Simulation summary

Compound & System & Theory & net Bader charge on Zr in the ground state [e] & Change in Zr Bader charge relative to the perfect crystal [e] \\
\hline
monoclinic ZrO2 & Cl substituting for O complexed with N substituting for O, charge 0, on the O site with 3 Zr at 2.05 to 2.16 Å and the O site with 4 Zr at 2.15 to 2.27 Å, atom: Zr with 5 O at 2.05 to 2.21 Å, 1 N at 2.12 Å and 1 Cl at 2.44 Å, 2.1 Å from the defect & r2SCAN meta-GGA & 2.54 & -0.12 \\